crystal & space group & system & functional & remark & result \\
\hline
Sr16PdZr7O32 & P2/m & no spin & r²SCAN0 & - & atomic volume 15.0 Å3/atom \\
Al9Gd4Lu2NO23Si & #5 & - & r²SCAN+U ΔSCF, scaled to measurement & - & estimated energy of the first Ce³⁺ 4f–5d absorption band 2.10 eV \\
Cu2Ga3Na & #129 & - & r²SCAN+rVV10 & - & formation energy per atom -0.02 eV atom⁻¹ \\
As2Mg4Se & #227 & - & r2SCAN meta-GGA & - & atomic volume 24.5 Å3/atom \\
Sm3Hf(HO2)(SeO4)4(OH)4·3H2O & #1 & - & HSE06 hybrid DFT & 4f levels left out & theoretical direct band gap 4.91 eV; theoretical Eg^SOC 4.80 eV \\
(110) L21 AlRu2Ti surface & - & - & learned potential, on a structure that it relaxed and DFT didn't & - & CO adsorption energy from a machine learning potential (structure relaxed with that potential, not DFT) -1.93 eV \\
AsCTh2 & #166 & - & r²SCAN+rVV10 & - & shear elastic modulus 69 GPa; E 175 GPa \\
cubic strontium fluoride & - & - & HSE06 hybrid DFT & - & theoretical band gap 9.02 eV \\
thiospinel CoNi2S4 & - & - & r2SCAN meta-GGA & - & atomic volume 15.3 Å3/atom \\
iron oxyfluoride & #65 & - & r²SCAN+U & - & shear elastic modulus 71 GPa; E 184 GPa \\
AlAs2In3Sb2 & #17 & - & r²SCAN+rVV10 & - & atomic volume 29.7 Å3/atom \\
La4CoNi16Ru3 & P-6 & - & r2SCAN meta-GGA & - & bulk modulus K 128 GPa \\
LiPb3SiSe4Br3 & P3m1 & (11-20) surface & r2SCAN meta-GGA & - & γ_surf 0.09 J/m² \\
AlCu2Tb & #225 & face: (1 0 0) & PBEsol, with faces that a learned potential relaxed and DFT didn't & - & formation energy of a 5 nm nanoparticle from MLIP-relaxed slabs (no DFT relaxation) -0.159 eV atom⁻¹ \\
B16Bi8CeFe7O48 & #2 & - & r²SCAN+U & - & atomic volume 11.1 Å3/atom \\
RbKSn2O3 & P213 & - & r²SCAN+rVV10 & - & atomic volume 21.5 Å3/atom \\